{"formula": "Au1 F6 Ni1 Rb2", "sg": "Fm-3m", "xc": "WC", "net magnetization [Bohr magnetons per atom]": 0.1}
{"formula": "Fe3 Pd3 Pt2", "sg": "P-4m2", "case": "lattice parameters set to Fe3Pt2Ni3 values", "xc": "revTPSS", "net magnetization [Bohr magnetons per atom]": 1.3}
{"formula": "Br2 Fe1 I2 Li1", "sg": "C2", "case": "-0.75% isotropic strain within the (001) plane", "xc": "vdW-DF2", "net magnetization [Bohr magnetons per atom]": 0.0}
{"formula": "gadolinium iron garnet (Gd3Fe5O12)", "xc": "PBEsol", "remark": "doubtful: the run may have ended in a false, metastable or unconverged electronic or spin state", "net magnetization [Bohr magnetons per atom]": 1.9, "measured": "saturation moment per atom 0.8 μB (garnet, 0 K)"}
{"formula": "Cl6 In2 Rb1 Ti1", "sg": "R3", "case": "-1.5% isotropic strain within the (0001) plane", "xc": "AM05", "net magnetization [Bohr magnetons per atom]": 0.1}
{"formula": "Na1 Nd1 O2", "sg": "R-3m", "case": "at 6 GPa", "xc": "optPBE-vdW", "net magnetization [Bohr magnetons per atom]": 0.8}
{"formula": "Mn1 Ni4 Sb3 Y2", "sg": "P-4m2", "xc": "r2SCAN", "net magnetization [Bohr magnetons per atom]": 0.4}
{"formula": "Al4 Co1 Ta2", "sg": "Cm", "xc": "PBEsol+SOC", "net magnetization [Bohr magnetons per atom]": 0.1}
{"formula": "Fe2 In3", "sg": "P-3m1", "xc": "LDA", "net magnetization [Bohr magnetons per atom]": 0.8}
{"formula": "CmPt2", "sg": "Fd-3m", "case": "-1% [111] uniaxial strain", "xc": "rVV10", "net magnetization [Bohr magnetons per atom]": 2.3}
{"formula": "Fe1 Ni5", "sg": "Cmmm", "case": "+4.5% [001] uniaxial strain", "xc": "mBEEF", "net magnetization [Bohr magnetons per atom]": 1.1}
{"formula": "Mn2 Ru1 Sn1", "sg": "F-43m", "case": "parallel spin alignment", "xc": "r2SCAN", "net magnetization [Bohr magnetons per atom]": 2.0}
{"formula": "Mg1 Ni7", "sg": "Fm-3m", "case": "-1% isotropic strain within the (001) plane", "xc": "PBEsol", "remark": "doubtful", "net magnetization [Bohr magnetons per atom]": 0.4}
{"formula": "Mg6 Mn1 O8", "sg": "Fm-3m", "xc": "vdW-DF2", "net magnetization [Bohr magnetons per atom]": 0.2}
{"formula": "As1 C2 Mn4 Si1", "sg": "P-6m2", "xc": "HSEsol", "remark": "not the ground state", "net magnetization [Bohr magnetons per atom]": 1.5}
{"formula": "Fe3 Mn1", "sg": "P2/m", "xc": "PBEsol", "net magnetization [Bohr magnetons per atom]": 1.8}
{"formula": "KNp2Te6", "sg": "Immm", "case": "+3% biaxial strain in the (001) plane", "xc": "PBEsol", "remark": "doubtful: the k-mesh, or the interpolation on it, may be too coarse", "net magnetization [Bohr magnetons per atom]": 0.7}
{"formula": "Cr1 Ga1", "sg": "I41/amd", "xc": "r2SCAN", "remark": "not the ground state", "net magnetization [Bohr magnetons per atom]": 1.7}
{"formula": "Cd4 Fe1 Hf1", "sg": "F-43m", "xc": "r2SCAN", "remark": "not the ground state", "net magnetization [Bohr magnetons per atom]": 0.3}
{"formula": "IrMn7", "sg": "Fm-3m", "case": "-0.5% uniaxial strain along [001]", "xc": "PBEsol", "remark": "doubtful", "net magnetization [Bohr magnetons per atom]": 0.0}
{"formula": "L12 Fe3Pt", "sg": "Pm-3m", "case": "spins parallel", "xc": "WC", "net magnetization [Bohr magnetons per atom]": 2.1, "measured": "Fe3Pt (Cu3Au (L1_2) type, ordered, Pm-3m): saturation moment per atom 2.2 μB (extrapolated to 0 K, magnetization)"}
{"formula": "Cr1 Pt5", "sg": "Pm", "case": "-1.2% [010] uniaxial strain", "xc": "r2SCAN", "net magnetization [Bohr magnetons per atom]": 0.0}
{"formula": "hexagonal Ni3In", "case": "-1.6% [0001] uniaxial strain", "xc": "r2SCAN", "net magnetization [Bohr magnetons per atom]": 0.2}
{"formula": "nickel (Ni)", "case": "-0.75% [111] uniaxial strain", "xc": "TPSS", "net magnetization [Bohr magnetons per atom]": 0.6, "measured": "unstrained Ni (fcc, Fm-3m): saturation moment per atom 0.61 μB (0 K)"}
{"formula": "Ge1 Mn2 Rh3", "sg": "P-3m1", "case": "at 6 GPa", "xc": "rVV10", "net magnetization [Bohr magnetons per atom]": 1.5}
{"formula": "sodium chromium disulfide (NaCrS2)", "sg": "P-3m1", "xc": "HISS", "net magnetization [Bohr magnetons per atom]": 0.8}
{"formula": "Fe2 Ni1", "sg": "P-3m1", "xc": "HSE12", "net magnetization [Bohr magnetons per atom]": 2.6}
{"formula": "Fe3 Mn1 Ni1 Pt1", "sg": "Pmm2", "case": "at 5 GPa", "xc": "r2SCAN", "net magnetization [Bohr magnetons per atom]": 2.2}
{"formula": "Ca1 Fe2 Si2", "sg": "I4/mmm", "case": "-3% [001] uniaxial strain", "xc": "PBEsol+SOC", "net magnetization [Bohr magnetons per atom]": 0.0}
{"formula": "Gd2YMn4Sn4", "sg": "Immm", "xc": "HSE06", "remark": "not the ground state", "net magnetization [Bohr magnetons per atom]": 2.8}
{"formula": "Cs3OsO4", "sg": "I4/mmm", "xc": "PBEsol", "net magnetization [Bohr magnetons per atom]": 0.1}
{"formula": "Co3 Cu2 Ni2", "sg": "R3m", "case": "at 3 GPa", "xc": "r2SCAN", "net magnetization [Bohr magnetons per atom]": 1.0}